In$_3$Ga$_2$P$_3$As$_2$ (R3m, No. 160), (11$\bar{2}$0) face, thickness t = 8.2 Å by r²SCAN+D3(BJ) (remark: doubtful: it includes the strain energy of another functional's geometry) => surface energy 0.77 J/m2
Zr$_2$As$_3$PS$_{12}$ (Pm, No. 6) by GGA-PBEsol (remark: doubtful: it includes the strain energy of another functional's geometry) => ΔH$_f$ -0.60 eV/atom
Y$_3$Au$_2$, thin (100)-oriented layer, t ≈ 8 Å, outermost Au atoms replaced with Ag by GGA-PBEsol => average distance from each atom to its closest neighbor 2.910 Å, vertical distance between the top and bottom atoms 6.093 Å, shortest interatomic distance between a substituted site and the remainder of the film 2.932 Å
Mg$_2$SnSiN$_4$ (Pc, No. 7), neutral nitrogen vacancy (V$_{\mathrm{N}}$) (site 1 of 4), 32-atom supercell by HSE06@PBE => calculated largest spacing between adjacent energy levels near the Fermi level 1.279 eV, calculated E$_{LUMO}$ − E$_{HOMO}$ 0.827 eV, total spin magnetic moment of the cell 1 Bohr magnetons, largest on-site spin moment 0.129 Bohr magnetons
L12 MnNi$_3$ (Pm$\bar{3}$m, No. 221), (111) face, thickness t = 6.1 Å by GGA-PBEsol => E$_{vac}$ − E$_F$ 4.99 eV
TiPtSiGe (Pmc2$_1$, No. 26) by GGA-PBE => calculated energy band gap 0.00 eV
O1-LiTiS$_2$, (10$\bar{1}$0) face, thickness t = 11.7 Å by r²SCAN => electronic DOS in a window of about ±0.2 eV centered on the Fermi energy 0.354 states/eV per atom
CoAg (P$\bar{6}$m2, No. 187), (11$\bar{2}$0) face, thickness t = 6.8 Å by GGA-PBE => average distance from each atom to its closest neighbor 2.490 Å, z$_{max}$ − z$_{min}$ of the slab's atomic positions 5.833 Å, shortest interatomic distance 2.232 Å
PbSnSeTe (R3m) by HSE06@PBE => calculated energy band gap 0.16 eV
In$_3$GaN$_3$As (P3m1, No. 156), (11$\bar{2}$0) face, thickness t = 7.1 Å by HSE => calculated smallest direct gap 0.474 eV
GeAsSe, sheet by GGA-PBEsol => electron affinity (EA) 3.79 eV
C54 TiGe2 (Fddd), (010) surface, 10.7 Å film by WC (remark: doubtful: it includes the strain energy of another functional's geometry) => surface energy 1.54 J/m2
NbS$_2$, neutral niobium vacancy (V$_{\mathrm{Nb}}$) in a sheet, 36-atom supercell by GGA-PBEsol => E$_{vac}$ − E$_F$ 6.09 eV
cubic antiperovskite Mn3AgN by DFT-LDA => electronic DOS in a window of about ±0.4 eV centered on the Fermi energy 0.788 states/eV per atom, spin polarisation near the Fermi level -7.38 %, largest on-site spin moment 3.184 Bohr magnetons [measured: ordered moment 3.1 μB (for Mn)]
rock-salt CdSe, (110) face, thickness t = 4.0 Å by PET-MAD-S 1.6 (machine-learned potential) => surface energy 0.39 J/m2
BiI3, sheet by HSE => electron affinity (EA) 3.70 eV
FeCoP$_2$S$_6$ (C2, No. 5), 2D slab, 2-layer by DFT-LDA => E$_{vac}$ − E$_F$ 5.07 eV
ScInN$_2$ (R$\bar{3}$m, No. 166) by r²SCAN+D3(BJ) (remark: without LO-TO splitting) => highest Γ-point phonon frequency 609 cm^-1
NaNbO$_3$ (R3c, No. 161), (11$\bar{2}$0) face, thickness t = 8.2 Å by DFT-LDA => electron affinity (EA) 4.51 eV
Cu, (001) face, thickness t = 3.6 Å by GGA-PBE => E$_{vac}$ − E$_F$ 4.73 eV [measured: work function 4.59 eV (fcc, single crystal, (001) face)]
MgSnBi2 (R3m), (11-20) surface plane, slab thickness = 7.3 Å by GGA-PBE => electronic DOS in a window of about ±0.2 eV centered on the Fermi energy 0.691 states/eV per atom
ZrNbB$_4$ (Immm, No. 71) by r²SCAN (remark: doubtful: it includes the strain energy of another functional's geometry) => ΔH$_f$ -0.91 eV/atom
RhCo, (100) film, about 8 Å thick ({0001} on the underlying hexagonal axes), with Ni for the outermost Co by GGA-PBEsol => E$_{vac}$ − E$_F$ 5.20 eV
Hf$_4$SeS$_7$ (P3m1, No. 156) by SevenNet-l3i5+D3(BJ) (machine-learned potential) => atomic volume 22.0 Å³/atom